DFT results

r2SCAN+rVV10 run on Ca3SiO4(O2) (P21), no spin finished: volume = 12.6 Å³ per atom
RPBE run on Sc2GeC (10-10) surface (P63/mmc) finished: adsorption energy of N by RPBE = -0.59 eV